Calculated properties

crystal; symmetry; case; method; remark; result
O + In system (two neutral atoms in free space); -; lowest-energy electronic solution found, vs. two non-interacting atoms; scalar-relativistic Hartree-Fock; not checked against measurements; pair interaction energy at an interatomic distance of 1.8 Å -0.918 eV
sapphire (alumina); -; substitutional Fe on the Al site (Fe_Al), charge 0, spin 5/2, about C3 symmetry, nucleus: Al with 6 O at 1.85 to 1.97 Å, 3.56 Å from the atom with the most spin, mean of 3 alike; DFT-HSE06; -; "²⁷Al quadrupolar coupling constant 2.18 MHz; η_Q 0.57; ∫(ρ↑ − ρ↓) dV over the atom's Voronoi cell 0.003 electrons; p-projected spin magnetization within the atom's PAW sphere 0.001 electrons; d-orbital spin population in the atom's PAW sphere 0.001 electrons"
yttrium-doped Hf₀.₅Zr₀.₅O₂, antipolar orthorhombic phase (Pbca), 6.25% of cation sites doped, 1.56% of oxygen sites vacant as compensation; -; 0% biaxial strain relative to the polar phase's (111) plane, lowest-energy orientation for this phase, one Hf₁₅Zr₁₅Y₂O₆₃ SQS cell; DFT-PBEsol; not checked against measurements; "smallest pseudocubic lattice constant 5.028 Å; intermediate pseudocubic lattice constant 5.089 Å; longest edge of the pseudocubic cell 5.244 Å"
the reaction CH2C* → CHC* + H* on Si-terminated MnP-type RhSi(011) (axes b < a < c); -; -; r²SCAN+rVV10//rev-vdW-DF2; the same calculation in rev-vdW-DF2 missed its lab check; forward barrier E_a,fwd, referenced to the adsorbed reactant 1.17 eV
a 6-atom Cu cluster on monolayer h-BN; -; lowest form found, unreacted with the surface; r²SCAN+rVV10; this method missed its lab check; "−E_form per atom of the adsorbed cluster, relative to isolated adatoms (positive = stable) 1.72 eV; energy to remove one atom from the cluster as an isolated adatom 2.55 eV; formation energy per metal atom (reference: bulk metal) 1.84 eV; average binding energy per atom of the supported cluster, free-atom reference (positive = bound) 2.29 eV; fragmentation energy, N → 4 + 2 atoms, both fragments adsorbed 2.37 eV; fragmentation energy, N → 3 + 3 atoms, both fragments adsorbed 3.28 eV"
gas-phase dissociative ionization e⁻ + ZrCp(OH)2 → Zr(OH)2⁺ + Cp + 2 e⁻; -; -; r²SCAN-D4//ωB97X-D3(BJ); not checked against measurements; thermochemical reaction threshold ΔE(0 K) 10.53 eV
wurtzite Al₀.₇₅Sc₀.₂₅N alloyed with B at 8.33% of the cation sites; -; (0001) layer under equibiaxial strain of 0%, one Al₃₂Sc₁₂B₄N₄₈ special quasi-random cell, domain-wall-free polarity inversion through the h-BN-like layered structure; DFT-PBEsol; not checked against measurements; "barrier height for polarization switching 172.6 meV per formula unit; relative energy of the reversed state (initial state = 0, dopants not redistributed) 5.8 meV per formula unit"
MoHBr₃···Al(CH₃)₂Br product complex formed by gas-phase ligand exchange between MoBr₄ and AlH(CH₃)₂; -; spin multiplicity 3; PW6B95-D3(BJ)//ωB97X-D3(BJ); not checked against measurements; ΔH(298 K) relative to separated reactants -128.6 kJ/mol
oxidative attack of CH3C(O)OOH on the Ge–H bond of the SiGe model cluster GeH(SiH₃)₂-H in aqueous solution; -; one-step oxidation pathway at c_etchant = 1 M, model with 3 additional explicit H₂O; ωB97M-V/SMD//B3LYP-D4; this method missed its lab check; "electronic energy ΔE of the prereaction complex referenced to the free reactants -30.7 kJ/mol; electronic energy change from the isolated reactants to the product complex -392.7 kJ/mol"
rhombohedral Rb₄Au₇Sn₂; R3̄m; relaxed using the r2SCAN functional; HSE06 + Boltzmann transport with a constant mean free path; not checked against measurements; "transverse orbital magnetoresistance ratio averaged over three axes for field times mean free path of 100 T nm 2.1 %; transverse orbital magnetoresistance ratio averaged over three axes for field times mean free path of 1000 T nm 44 %; longitudinal orbital MR ratio [ρ(B) − ρ(0)]/ρ(0) at Bℓ = 100 T nm, three-axis mean 1.3 %; longitudinal orbital MR ratio [ρ(B) − ρ(0)]/ρ(0) at Bℓ = 1000 T nm, three-axis mean 31 %"
cyclo[C(CHCH3)CHCHCHCH] adsorbed on Ni-terminated δ-Ni2Si(100) (axes b < a < c); -; -; detailed balance with unit sticking on r²SCAN+rVV10//rev-vdW-DF2; the same calculation in rev-vdW-DF2 missed its lab check on binding energies; "lg(k_des/s⁻¹) at T = 200 °C -12.9; lg(k_des/s⁻¹) at T = 300 °C -7.4; lg(k_des/s⁻¹) at T = 400 °C -3.6"
gas-phase ion-pair formation e⁻ + ScCl2(SMe) → ScCl(SMe)⁺ + Cl⁻ + e⁻; -; -; r²SCAN-D4//ωB97X-D3(BJ); not checked against measurements; thermochemical reaction threshold ΔE(0 K) 8.12 eV
gas-phase reaction S(NMe2)2 → S(NMe2) + NMe2; -; -; a collision-limit estimate on r²SCAN-D4//PBE0-D3(BJ); not checked against measurements; "upper limit of log10 k∞ (k∞ in s⁻¹) at 200 °C 0.9; upper limit of log10 k∞ (k∞ in s⁻¹) at 300 °C 4.2; upper limit of log10 k∞ (k∞ in s⁻¹) at 400 °C 6.5"
gaseous SiFClI; -; name: chlorofluoroiodosilyl radical; ωB97X-D3(BJ); -; "vibrational wavenumber in the harmonic approximation (mode 1 out of 6, lowest first) 124 cm⁻¹; vibrational wavenumber in the harmonic approximation (mode 2 out of 6, lowest first) 189 cm⁻¹; vibrational wavenumber in the harmonic approximation (mode 3 out of 6, lowest first) 264 cm⁻¹; vibrational wavenumber in the harmonic approximation (mode 4 out of 6, lowest first) 390 cm⁻¹; vibrational wavenumber in the harmonic approximation (mode 5 out of 6, lowest first) 573 cm⁻¹; vibrational wavenumber in the harmonic approximation (mode 6 out of 6, lowest first) 893 cm⁻¹"
methylated amorphous SiO2 (a model of SiOCH), with 2.8 Si-CH3 and 1.4 OH per nm²; -; reaction O-H* + SiH3Cl → O-SiH2Cl* + H2, 1.45 nm² cell; ωB97M-V//r²SCAN+rVV10; "not checked against measurements; one patch of a glass that a learned potential made; the slab may have a lower form"; "ΔE, separated reactants → adsorbed products -1.28 eV; overall reaction energy, separated reactants to separated products -1.19 eV; energy required to desorb the gaseous product 0.09 eV"
zinc-blende BP; F-43m; La on B's site, in the growth that favours it most, with chemical potentials relative to the elements of -3.45 eV for La and -0.79 eV for B; r²SCAN with HSE06 band edges; "not converged with the cell's size; not checked against measurements"; "formation energy at the VBM for charge state +1 8.87 eV; formation energy at the VBM for charge state 0 9.52 eV; E_form (E_F at midgap) 9.52 eV"